Calculated properties

* reaction Ru(Me-amd)(CO)* → Ru(Me-amd)* + CO* on Ru(0001), Me-amd: N,N'-dimethylacetamidinate: optB88-vdW//rev-vdW-DF2 (remark: the same calculation in rev-vdW-DF2 missed its lab check; close to its periodic image, so may depend on the cell's size) barrier height from the adsorbed reactant to the transition state 0.33 eV
* *BH2Br → *BH2 + *Br over Mo(110): optB88-vdW//rev-vdW-DF2 (remark: the same calculation in rev-vdW-DF2 missed its lab check; the saddle is mainly another motion than the bond's breaking) barrier height from the adsorbed reactant to the transition state 0.03 eV, apparent activation energy relative to the gas-phase reactant -2.78 eV